Simulation summary

r2SCAN+rVV10//rev-vdW-DF2 predicts that dissociation of adsorbed CH3N into CH3* and N* on Si-terminated CoSi2(111) (remark: not checked against measurements; the surface itself rearranges) has a reaction energy (each species adsorbed separately) of 0.07 eV.
optB88-vdW//r2SCAN+rVV10 gives the reaction Hf(MeCp)2Me(OMe) → Hf(MeCp)2(OMe)* + Me* (Hf(MeCp)2Me(OMe) = methoxo(methyl)bis(methylcyclopentadienyl)hafnium) at a full inhibitor layer of ethanol (bound by EtOH → C2H5O* + ½ H2; 6.7 per nm²) on pristine W(110) (1.48 nm² of surface per supercell) (remark: not checked against measurements; a product has no bond to the surface, and might desorb; the inhibitors move aside, over an unknown barrier) a reaction energy (from the separated reactants to the adsorbed products) of 0.45 eV.
r2SCAN+rVV10//rev-vdW-DF2 gives SiCl2CH3(a) → SiClCH3(a) + Cl(a) on the Si-terminated (112) face of the tetragonal polymorph of MoSi2 (remark: not checked against measurements) a reaction energy (each species adsorbed separately) of -0.33 eV.
RPBE//rev-vdW-DF2 predicts that the reaction CH4* → CH3* + H* on Ir(111) precovered with 5.8 I per nm² (1.03 nm² cell) (remark: not checked against measurements) has a reaction energy (each species adsorbed separately) of 0.56 eV.
rev-vdW-DF2 predicts that the bond scission of adsorbed SiH3I that gives SiH3* and I* on copper (111) (remark: not checked against measurements) has a reaction energy (each species adsorbed separately) of -0.96 eV.
r2SCAN+rVV10 predicts that the reaction O-H* + Mo(NtBu)2(NMe2)2 → O-Mo(NtBu)2(NMe2)* + HNMe2 (Mo(NtBu)2(NMe2)2 = bis(tert-butylimido)bis(dimethylamido)molybdenum) at a full inhibitor layer of (dimethylamino)trimethylsilane (bound by SiMe3(NMe2) + H* → SiC3H9* + C2H7N; 2.7 per nm²), less one molecule per cell, on OH-terminated amorphous Al2O3 (7.2 OH nm⁻²) (1.11 nm² of surface per supercell) (remark: not checked against measurements; a surface atom is drawn up, over an unknown barrier; one patch of a glass that a learned potential made; the slab has a lower form) has a reaction energy (from the separated reactants to the adsorbed products) of -1.12 eV and a reaction energy (from the separated reactants to the separated products) of -0.74 eV.
r2SCAN+rVV10 predicts that the reaction SiMe(NMe2)3 → SiMe(NMe2)2* + NMe2* (SiMe(NMe2)3 = tris(dimethylamino)(methyl)silane) on bare TiN(100) slab (1.16 nm² of surface per supercell) (remark: not checked against measurements) has a reaction energy (from the separated reactants to the adsorbed products) of -1.24 eV.
rev-vdW-DF2//r2SCAN+rVV10 gives the reaction [C2H3O2]* + Ru(dmpd)2 → dmpd* + [C2H3O2]Ru(dmpd) (Ru(dmpd)2 = bis(2,4-dimethylpentadienyl)ruthenium) at a full inhibitor layer of acetic acid (bound by AcOH + OH* → C2H3O2* + H2O; 0.7 per nm²) on methylated amorphous SiO2 with 2.8 Si-CH3/nm² and 1.4 OH/nm² (model of SiOCH) (1.45 nm² of surface per supercell) (remark: not checked against measurements; one patch of a glass that a learned potential made; the slab may have a lower form) a reaction energy (from the separated reactants to the separated products) of 1.56 eV.
r2SCAN+rVV10//rev-vdW-DF2 gives dissociation of adsorbed CCN into C2* and N* on Si-terminated NbSi2(10-12) (remark: not checked against measurements; the surface itself rearranges) a reaction energy (each species adsorbed separately) of -0.12 eV.
r2SCAN+rVV10//rev-vdW-DF2 gives the reaction Ni(tmeda)Cl2* + Al(C2H5)2* → Ni(tmeda)Cl* + Al(C2H5)2Cl* on Al/Ni-terminated NiAl(110) (tmeda: tetramethylethylenediamine) (remark: this method puts whole depositions too far uphill) a reaction energy (each species adsorbed separately) of -0.75 eV.
RPBE//rev-vdW-DF2 gives the reaction CH3C(O)CHC(CH2)O* → CH3CCHC(CH2)O* + O* on Ni/Si-terminated NiSi(111) (remark: not checked against measurements) a reaction energy (each species adsorbed separately) of -0.58 eV.
optB88-vdW//rev-vdW-DF2 gives the reaction CH2CCH* → CH2C* + CH* on Si/Ti-terminated C54-TiSi2(131) (axes a < b < c) (remark: not checked against measurements) a reaction energy (each species adsorbed separately) of -0.06 eV.
ωB97M-V//r2SCAN+rVV10 predicts that the reaction [C6H6N]* + Ru(tmm)(CO)3 → [C6H6N]Ru(tmm)(CO)2* + CO (Ru(tmm)(CO)3 = tricarbonyl(trimethylenemethane)ruthenium) at a full inhibitor layer of aniline (bound by aniline + OH* → C6H6N* + H2O; 2.3 per nm²) on hydroxylated m-ZrO2(-111) surface (4.5 bridging OH/nm²) (1.33 nm² of surface per supercell) (remark: not checked against measurements; the separated products may be too high) has a reaction energy (from the separated reactants to the separated products) of 0.54 eV.
r2SCAN+rVV10//rev-vdW-DF2 gives the reaction SiHBr* → SiH* + Br* on Mo(321) (remark: not checked against measurements) a reaction energy (each species adsorbed separately) of -1.28 eV.
optB88-vdW//r2SCAN+rVV10 gives the reaction [C2H3O2]* + HfCp2Cl2 → Cl* + [C2H3O2]Hf(C5H5)2Cl* (HfCp2Cl2 = dichlorobis(cyclopentadienyl)hafnium) at a full inhibitor layer of acetic acid (bound by AcOH → C2H3O2* + ½ H2; 7.6 per nm²), less one molecule per cell, on pristine Ru(0001) (1.57 nm² of surface per supercell) (remark: not checked against measurements) a reaction energy (from the separated reactants to the adsorbed products) of -0.83 eV.
RPBE//r2SCAN+rVV10 predicts that the reaction H* + H* → H2(g) (recombinative desorption) at the two atoms of one dimer (Si-H and Ge-H) on chlorine-passivated (2×1) reconstruction of the silicon (001) surface, outside the reaction site (slab model with a 2.36 nm² lateral cell) (remark: not checked against measurements; other bonds change too; the surface rearranged as it relaxed) has a reaction energy (to the separated products) of 1.39 eV, a reaction energy (to the adsorbed products, before desorption) of 1.42 eV and a desorption energy of the gaseous product of -0.03 eV.